DFT results

formula & case & functional & remark & adsorption energy (negative if bound) [eV] \\
\hline
octafluorocyclobutane adsorbed on α-cristobalite SiO2(101) with 4.9 single silanols per nm² & coverage 0.61 per nm², intact & ωB97M-V//r2SCAN+rVV10 & the same calculation in r2SCAN+rVV10 missed its lab check & -0.44 \\